Calculated properties

WHf2Se3Te3 in Cm, at 4 GPa by HISS => calculated Eg 0.00 eV
WNb₂TaSe₈ in P-6m2 by rev-vdW-DF2 => ΔEf -0.76 eV/atom
Ir₅Si₃ in Cmmm by r2SCAN meta-GGA => cell volume per atom 13.5 A^3/atom
SnS in P6₃mc by DFT (PBEsol) => crystallographic density Dx 4.238 g cm⁻³, average nearest-neighbor distance 2.745 angstrom, a 4.842 angstrom, c-axis length 5.819 angstrom, minimum Sn–neighbor distance d_min 2.745 angstrom; vs expt.: SnS (herzenbergite, Pnma): density = 5.22 g/cm³
stannite-type SnHgCu₂Te₄, uniaxially strained by +2.4% along [001] by SOGGA => ΔE vs. the undeformed cell 1.732 meV atom⁻¹, uniaxial tensile stress (negative in compression) 0.846 GPa
Ni₅Pt₃Ge₃Si₅ in Cm, pressure: 6 GPa by DFT (PBEsol) => cell volume per atom 13.1 A^3/atom
Cu₃AgCo in R3m, biaxially strained by -3% in the (0001) plane, cell otherwise fixed by DFT (PBEsol) => density of states within about 0.2 eV of the Fermi energy 0.549 states/eV per atom, spin polarisation near the Fermi level -42.93 %, largest local magnetic moment (spin contribution) 1.465 Bohr magnetons, ΔE vs. the undeformed cell 31.36 meV atom⁻¹, ⟨σ∥⟩ (tension positive) -14.47 GPa
Ga₂Ir₃Ta in P4/mmm, pressure: 5 GPa by HSE06 hybrid DFT => calculated Eg 0.00 eV